Simulation summary

neutral Cd atom interacting with a neutral Xe atom in vacuum, lowest electronic state found, the interaction energy over the bare nuclei's repulsion
functional: scalar-relativistic r²SCAN
remark: not checked against measurements
V(r)/[Z₁Z₂e²/(4πε₀r)] at a separation of 0.8 Å: 0.0158
V(r)/[Z₁Z₂e²/(4πε₀r)] at a separation of 0.9 Å: 0.0114
V(r)/[Z₁Z₂e²/(4πε₀r)] at a separation of 1 Å: 0.00805
V(r)/[Z₁Z₂e²/(4πε₀r)] at a separation of 1.1 Å: 0.00569
V(r)/[Z₁Z₂e²/(4πε₀r)] at a separation of 1.2 Å: 0.00407
V(r)/[Z₁Z₂e²/(4πε₀r)] at a separation of 1.3 Å: 0.00295

neutral F atom interacting with a neutral Y atom in vacuum, lowest electronic state found, the interaction energy over the bare nuclei's repulsion
functional: scalar-relativistic r²SCAN
remark: not checked against measurements
V(r)/[Z₁Z₂e²/(4πε₀r)] at a separation of 1.6 Å: -0.00148